Computed values

When ordered PtS₀.₅Se₁.₅ [P2/m] is calculated with PBE+D3(BJ), the mean spacing of the layers is 9.598 Å.
When Sb2STe2 [C2/m] is calculated with PBE+D3(BJ), the mean spacing of the layers is 8.995 Å.